Simulation summary

According to r2SCAN, an O atom (bonded to 1 In and 2 Ga; 3.73 Å from the defect) at interstitial H (charge -1; as a hydroxyl; nearest metals Zn at 2.5 Å, Zn at 2.5 Å, In at 2.6 Å, Ga at 2.7 Å and Ga at 2.9 Å) in underdense amorphous InGaZnO4 of density 5.53 g/cm³ (remark: such values missed their lab check; a learned potential made the glass; metals trap two of the electrons, and in HSE06 such forms are almost never as stable as charge +1) has an electric quadrupole coupling constant C_Q of the O-17 nucleus of 4.83 MHz and a quadrupolar asymmetry parameter η_Q of 0.51.